MACE-MPA-0 (machine-learned potential) run on Mg₂CdZnS₂O₂ (space group Pm) finished: shear modulus (Hill average) = 26.99 GPa, Young's modulus (Hill average) = 71.96 GPa, highest zone-centre vibration of the computed cell = 515.4 cm⁻¹, energy of mixing from Mg2CdZnO4 and Mg2CdZnS4 in the Pm structure = 38.91 meV/atom, Poisson's ratio (Hill average) = 0.333, longitudinal speed of sound in a polycrystal = 5.345 km/s